Computed values

| formula | symmetry | system | theory | strain energy E_s [meV atom⁻¹] | longitudinal stress in uniaxial tension (+) or compression (−) [GPa] |
|---|---|---|---|---|---|
| AgCuRb2Se4Zn2 | C2/m | ε_[100] = -2.4%, uniaxial | MACE-MPA-0+D3(BJ) (machine-learned potential) | 1.669 | -0.838 |